Simulation summary

When Li13Ni6Ge5O21F3 [Cm, No. 8] is calculated with r2SCAN meta-GGA, the calculated density is 4.83 g/cm3, the E_hull (compound itself excluded from the hull) is 18 meV per atom and the cohesive energy (E_coh) is 4.71 eV/atom.

When Ni2CdIn [Fm-3m, No. 225] is calculated with r2SCAN meta-GGA, the net magnetic moment μ is 0.0 Bohr magnetons per atom.

We ran r2SCAN meta-GGA on V4Tc3Ni [Im-3m, No. 229] and found that its calculated density is 8.66 g/cm3, its E_hull (compound itself excluded from the hull) is 77 meV per atom and its density of states at the Fermi energy is 0.85 per eV per atom.

When a (111) slab of KBaYWO6 [P42/mmc, No. 131] is calculated with r2SCAN+rVV10, the specific surface energy is 1.4 J m⁻².

When a (211) slab of Ir5Sn6Bi [I4mm, No. 107] is calculated with r2SCAN meta-GGA, the specific surface energy is 1.1 J m⁻².

When Pb4Al6O12Te [I-43m, No. 217] is calculated with r2SCAN meta-GGA, the calculated density is 5.22 g/cm3 and the cohesive energy (E_coh) is 5.50 eV/atom.

When MnRuSn [F-43m, No. 216] is calculated with r2SCAN meta-GGA, the G is 36 GPa and the Young's modulus is 98 GPa.

We ran r2SCAN meta-GGA on BaPt3O4 [Pm-3n] and found that its volume is 13 Å3/atom.

We ran r2SCAN+rVV10 on ScAl3C3 [P63/mmc, No. 194] and found that its calculated density is 3.33 g/cm3, its E_hull (compound itself excluded from the hull) is -84 meV per atom and its cohesive energy (E_coh) is 6.01 eV/atom.

When Mg2PN3 [Cmc21, No. 36] (temperature: 300, grain: 20) is calculated with Boltzmann equation in the hybrid HSE06, the direction-averaged lattice thermal conductivity κ_lat at 300 K from the HSE06 phonon BTE is 28.70 W/mK, the lattice thermal conductivity along the least conductive direction at 300 K (BTE, HSE06) is 23.40 W/mK, the ratio of maximum to minimum directional lattice thermal conductivity at 300 K from the Boltzmann transport equation with HSE06 is 1.42, the mean frequency-normalised phonon linewidth at 300 K from HSE06 Boltzmann transport is 0.88 %, the coherence fraction κC/κL at 300 K (HSE06, BTE) is 1.38 % and the HSE06 mean lattice thermal conductivity κ_lat at 300 K including boundary scattering in 20 nm grains is 8.3 W/mK.

We ran HSE06 hybrid DFT on vanadium(IV) sulfide [I-4m2, No. 119] and found that its computed band gap Eg is 0.0 eV.

We ran r2SCAN+U on KNiO2 [C2/m, No. 12] and found that its volume is 12 Å3/atom.

When Hf3ZrNb2Al2 [Pm, No. 6] is calculated with r2SCAN meta-GGA, the formation energy from the elements is -0.2 eV/atom.

We ran r2SCAN+D4 on ZrNbSi2P5 [R3m, No. 160] (remark: the magnetic order is undecided) and found that its maximum atomic magnetic moment μ_max is 0.13 μB, its saturation magnetic polarisation Js is 0.03 T and its absolute spin polarisation at the Fermi level is 60 %.

We ran r2SCAN+rVV10 on KAu [P63/mmc] and found that its G is 11 GPa and its Young's modulus is 30 GPa.

We ran r2SCAN meta-GGA on As2SeS2 [C2/c, No. 15] and found that its ion-clamped dielectric constant (r²SCAN) is 6.53.

We ran DFT (PBEsol) on CoNi2Si6 [Cmcm, No. 63] and found that its net magnetic moment μ is 0.0 Bohr magnetons per atom.

We ran ensemble Monte Carlo (on r2SCAN's valleys corrected by HSE06) on Mg2In4Ge2AsP7 [Cm, No. 8] (bands: hse06, direction: fastest, kelvin: 300, field: 100, length: 50) and found that its electron ⟨v⟩ over the first 50 nm travelled at F = 100 kV/cm is 2.28 10⁷ cm/s and its Monte Carlo electron mobility along the field is 2300 cm²/Vs.

We ran isotropic Eliashberg theory in r2SCAN on Hf6NbN8 [Fm-3m, No. 225] and found that its superconducting critical temperature Tc from the isotropic Eliashberg equations is 12.4 K.

We ran r2SCAN meta-GGA on a (001) slab of Mo4TcGeB2 [I4/mcm, No. 140] and found that its WF is 4.5 eV.

We ran r2SCAN with independent particles and HSE06's gap, where absorption reaches 1 per μm on Ca2Al3O6 [I-43m, No. 217] (gap: HSE06, wavelength: 589, thickness: 500) (remark: by direct transitions alone, 0.21 eV above the indirect gap) and found that its threshold energy hν for an absorption coefficient of 1 per micron is 2.00 eV.

When a (30-4) slab of BiPt5Se3 [Pc, No. 7] is calculated with r2SCAN meta-GGA (remark: perhaps lowered by a distortion), the specific surface energy is 0.9 J m⁻².

When LuB3C [P4/mbm, No. 127] is calculated with r2SCAN meta-GGA, the volume is 9 Å3/atom.

When Hf4Sb3Te5 [Pmm2, No. 25] is calculated with r2SCAN meta-GGA, the incompressibility is 77 GPa.

When Lu2MoO6 [C2/c, No. 15] is calculated with HSE06 hybrid DFT, the HSE06 BTE lattice thermal conductivity κL in the best-conducting direction at 300 K is 2.78 W/mK.

We ran r2SCAN meta-GGA on V4C2P [Cmcm, No. 63] and found that its formation energy from the elements is -0.7 eV/atom.

We ran r2SCAN meta-GGA on molybdenum monocarbide [I41md, No. 109] (temperature: 300) (remark: without scattering by electrons; metallic, and in good metals electrons carry most of the heat; the lattice part leaves out scattering by electrons, so may be too high) and found that its r2SCAN Boltzmann-transport lattice thermal conductivity κl along the best-conducting direction at 300 K is 138.13 W/mK, its isotope-pure κph at T = 300 K, averaged over directions (BTE, r2SCAN) is 228.32 W/mK, its aa component of the lattice thermal conductivity tensor at 300 K (BTE with r2SCAN force constants) is 138.13 W/mK, its r2SCAN lattice thermal conductivity κL in the b direction at 300 K from the phonon Boltzmann equation is 138.13 W/mK and its c-axis lattice thermal conductivity at 300 K from the Boltzmann transport equation with r2SCAN is 101.72 W/mK.

When Mg3NiO4 [R-3m, No. 166] is calculated with r2SCAN+U+rVV10, the G is 131 GPa and the Young's modulus is 316 GPa.

We ran r2SCAN meta-GGA on a (201) slab of Ta4PtP [P4/mcc, No. 124] and found that its specific surface energy is 2.5 J m⁻².

When (BF3)(CF4)2(SeF4) [P1, No. 1] is calculated with r2SCAN+D4, the volume is 14 Å3/atom.

We ran Boltzmann equation in PET-MAD, on a structure that the potential relaxed and DFT didn't on Be7SiN6 [P-3m1, No. 164] (temperature: 300) and found that its direction-averaged lattice thermal conductivity at 300 K from the phonon BTE with a machine-learning interatomic potential is 20.46 W/mK, its maximum directional lattice thermal conductivity κ_lat at T = 300 K (BTE with MLIP force constants) is 22.54 W/mK, its lattice thermal conductivity along the least conductive direction at 300 K (BTE, machine-learned potential) is 16.30 W/mK, its κL anisotropy (max/min) at 300 K from the phonon BTE with an ML potential is 1.38, its MLIP-BTE average κ_lat at 300 K with no isotope scattering is 20.92 W/mK and its mode-averaged relative phonon linewidth ⟨Γ/ω⟩ (MLFF + BTE, 300 K) is 1.41 %.

When LiCu2TaTe4 [P-42m] (temperature: 600, bands: hse06, carriers: holes, doping: 19) is calculated with AMSET without the carriers' screening of phonons (r2SCAN's bands fitted to HSE06's, with spin-orbit coupling), the μp at 600 K from AMSET is 64 cm²/Vs, the AMSET hole mobility along the second-best axis at 600 K is 93 cm²/Vs, the fraction of hole scattering due to polar phonons in the pure crystal at 600 K is 83 %, the Fröhlich scattering rate for holes in the pristine material at 600 K is 41.4 per ps, the hole mobility at p = 10¹⁹ cm⁻³ and 600 K (AMSET) is 38 cm²/Vs and the p-type conductivity at p = 10¹⁹ cm⁻³ and 600 K (AMSET) is 61 S/cm.